We ran PBEsol on HSE06 geometries on yttrium on the titanium site (Y_{Ti}) in rutile TiO2 [P4_2/mnm, No. 136] (charge 0, spin 1/2, about C1 symmetry, nucleus: Ti with 6 O at 1.83 to 2.11 Å, 2.11 Å from the atom with the most spin) and found that its ⁴⁷Ti isotropic hyperfine coupling constant is 1.90 MHz, its dipolar hyperfine constant T for ⁴⁷Ti (A∥ = a_iso + 2T) is -0.12 MHz and its Voronoi spin population of the atom is -0.018 electrons.